DFT-r2SCAN run on a-InGaZnO₄ at a low density of 5.53 g/cm³, In atom (bonded to 5 O; 2.86 Å from the defect) at an O vacancy holding two H (charge +2; as one H on metal and a hydroxyl; the missing O was bonded to 2 In, 1 Ga and 1 Zn; nearest metals Ga at 1.7 Å, Zn at 2.0 Å, In at 2.6 Å, In at 2.9 Å and Ga at 3.1 Å) (remark: such values missed their lab check, which had only other elements; a learned potential made the glass) finished: quadrupole coupling C_Q of ¹¹⁵In = 207 MHz, field-gradient asymmetry η = 0.83